We ran SevenNet-l3i5 (machine-learned potential) on substitutional O on the F site (O$_{\mathrm{F}}$) (site 2 of 6) in Ag$_{3}$SbF$_{12}$ in P-1, no. 2 (substitution level 1/24) and found that its substitutional energy is 2.73 eV.

We ran r²SCAN+D3(BJ) on a (10-11)-oriented Zr$_{3}$O$_{2}$ surface in R-3c, no. 167 (6.9 Å thick) and found that its density of states N(E) averaged over approximately E$_{F}$ ± 0.2 eV is 0.677 states/eV per atom.

We ran N12 on ε-Fe2N-type W$_{2}$C and found that its density of states N(E) averaged over approximately E$_{F}$ ± 0.4 eV is 0.553 states/eV per atom.

We ran HSE06 on Sb substituting for Te (site 2 of 3) in Cd6SSe2Te3 in Cm (16.7% Sb) (remark: doubtful: the moment doesn't fit the electron count, so bands are partly filled on this k-mesh) and found that its calculated largest eigenvalue gap in the neighborhood of the Fermi level is 0.466 eV, its calculated HOMO-LUMO energy gap ΔE$_{HL}$ is 0.000 eV, its net spin magnetic moment per cell is 0.502 μ_B and its maximum site-projected spin moment is 0.199 μ_B.

We ran HSE06 on a neutral Sn vacancy in Mg2SnSiN4 in P2221 (32-atom cell) (remark: doubtful: two programs disagree under PBEsol) and found that its calculated largest eigenvalue gap in the neighborhood of the Fermi level is 1.573 eV and its net spin magnetic moment per cell is 4 μ_B.

We ran r2SCAN on a film, in (110) orientation, of MnAu$_{2}$Zn (roughly 9 Å in thickness, outermost Au sites occupied by Pd) and found that its workfunction is 4.51 eV.

We ran r2SCAN on a (110)-oriented Rh$_{2}$Pt$_{3}$ surface in I4/mmm, no. 139 (3.9 Å thick) and found that its mean NN distance is 2.624 Å, its slab thickness d between the centres of the outermost atoms is 1.877 Å and its shortest interatomic distance is 2.609 Å.

We ran PBEsol on the (11-20) surface of SrHgSn in P63mc (9.8 Å film) and found that its mean NN distance is 2.987 Å, its slab thickness d between the centres of the outermost atoms is 7.743 Å and its shortest interatomic distance is 2.837 Å.